Computed values

YCo4Ni8 [C2/m], neutral Ni vacancy (14-fold site), 26-atom cell / PBEsol+DMFT / maximum PM-phase persistent d-shell moment 1.011 μB / max. d-shell μ_inst 1.643 μB
CdMg2O5Zn2 [#44] / r2SCAN / volume 13 Å³/atom
Ni2SnZr2 [#136] / r2SCAN / mean density of states in a window of roughly ±0.4 eV centred on EF 0.518 states/eV per atom
L10 RhV, (101) face, 4.3-Å-thick slab / HSE06 (remark: doubtful: it includes the strain energy of another functional's geometry) / surface energy γ 2.4 J m-2
Mo2N4TiV [#156], (11-20) face, 5.6-Å-thick slab / HSE06 / work function Φ 3.8 eV
HfSnSi2O8 [Cmmm], neutral O vacancy (next to 2 Si), 24-atom cell / r2SCAN / calculated widest gap in the density of states around EF 1.357 eV / calculated gap between the highest occupied and lowest unoccupied levels 0.653 eV
AgAu2Zn [#123], (110) face, 4.2-Å-thick slab / HSE12s (remark: doubtful) / mean density of states in a window of roughly ±0.2 eV centred on EF 0.199 states/eV per atom
Ir4Ti4Zr5 [#87], (101) face, 11.9-Å-thick slab / r2SCAN / mean density of states in a window of roughly ±0.2 eV centred on EF 1.008 states/eV per atom
Ca3OSi [#74], arsenic substituting for oxygen (As(O)), 1-in-6 replacement / LDA (remark: doubtful: it includes the strain energy of another functional's geometry) / energy of substitution 7.6 eV
Pb5STe4 [C2/m], (010) surface, 9.0 Å film / HSEsol+SOC / calculated bandgap energy 1.0 eV
AsBaSb [#156], nickel substituting for arsenic (Ni(As)), 1-in-9 replacement / r2SCAN+rVV10 / mean density of states in a window of roughly ±0.4 eV centred on EF 0.413 states/eV per atom
Ag3AuCu2Ga4 [Amm2] / r2SCAN / mass density 9.703 g/cm³ / average nearest-neighbour interatomic distance 2.589 Å / a-axis length 4.887 Å / unit-cell parameter b 4.785 Å / c lattice constant 13.56 Å / average distance d_avg from Ag to the 10 nearest atoms 2.800 Å